Simulation summary

Calculations on HfTcO4 (P2/c) with DFT (r2SCAN) yield an atomic volume of 12 Å³/atom.

With DFT (r2SCAN), we obtain for Fe7CoRh6 (R-3) an atomic volume of 13 Å³/atom.

With DFT (r2SCAN), we obtain for MnAl4 (Cmcm) an atomic volume of 15 Å³/atom.

Calculations on Ba4TiIr2O12 (R-3m) with DFT (r2SCAN) yield an atomic volume of 14 Å³/atom.

With r2SCAN+rVV10, we obtain for Bi2SiTe5 (P-1) an atomic volume of 35 Å³/atom.

With r2SCAN+U, we obtain for VMo2O6 (P42/mnm) an atomic volume of 11 Å³/atom.

With r2SCAN+rVV10, we obtain for LiTlBr4 (P2_1/c) an atomic volume of 29 Å³/atom.

Calculations on RePdP2 (P21/m) with r2SCAN+rVV10 yield an atomic volume of 15 Å³/atom.